Calculated properties

Within HSE06 hybrid DFT, a (31-1)-oriented surface of Sr2Cu2ZrS5 (strontium copper zirconium sulfide) (No. 12) (outermost layer Cu, subsurface SrS, from the bulk band edges) is found to have a valence band maximum below the vacuum level of 4.48 eV.
Within HSE06 hybrid DFT, the (40-1) C9H6CoN6O2 surface (No. 12) (outermost layer N (out of C2H4N), subsurface 3 N (out of C2N3), 2 C (out of C2N3), H2N, N, 2 O, C, C2H4 (out of C2H4N) and 2 C, from the bulk band edges) is found to have a valence band maximum below the vacuum level of 6.72 eV.
the (100) hemisodium phosphate surface (No. 14) (outermost layer Na, subsurface O, from the bulk band edges) was studied in HSE06 hybrid DFT, where its valence band maximum below the vacuum level equals 8.59 eV.
Within r2SCAN meta-GGA, the (100) tetragonal lanthanum oxyfluoride surface (No. 129) (outermost layer LaOF, subsurface LaOF, from the bulk band edges) is found to have a valence band maximum below the vacuum level of 5.02 eV.
Within HSE06 hybrid DFT, the (10-17) La2OSeF2 surface (No. 166) (outermost layer F, subsurface O, from the bulk band edges) is found to have a valence band maximum below the vacuum level of 5.71 eV.
Within r2SCAN meta-GGA, a (210)-oriented surface of Ca3ZnO4 (calcium zinc oxide) (No. 123) (outermost layer Ca2O2, subsurface CaZnO2, from the bulk band edges) is found to have a valence band maximum below the vacuum level of 3.56 eV.
the (100) CaLaFeSbO6 surface (No. 1) (outermost layer O, subsurface O, O and CaLaFeSb, from the bulk band edges) was studied in HSE06 hybrid DFT, where its valence band maximum below the vacuum level equals 4.74 eV.
Within r2SCAN meta-GGA, a (001)-oriented surface of In2AlP3 (indium aluminum phosphide) (No. 119) (outermost layer a half layer of In, subsurface P and Al, from the bulk band edges) is found to have a valence band maximum below the vacuum level of 4.97 eV.
Within HSE06 hybrid DFT, the (100) rutile-type palladium(II) fluoride surface (outermost layer F, subsurface Pd, from the bulk band edges) is found to have a valence band maximum below the vacuum level of 8.20 eV.
the (100) V4SiSe4S4 surface (No. 216) (outermost layer 2 Se, subsurface 2 S, from the bulk band edges) was studied in r2SCAN meta-GGA, where its valence band maximum below the vacuum level equals 5.31 eV.
Within r2SCAN meta-GGA, the (001) defect chalcopyrite HgAl2S4 surface (outermost layer a half layer of Al, subsurface 2 S, from the bulk band edges) is found to have a valence band maximum below the vacuum level of 7.58 eV.
Within HSE06 hybrid DFT, the (111) C18H30CdN4O6S2 surface (No. 2) (outermost layer 2 H, subsurface OH (out of OH2), H (out of OH2) and C, from the bulk band edges) is found to have a valence band maximum below the vacuum level of 6.54 eV.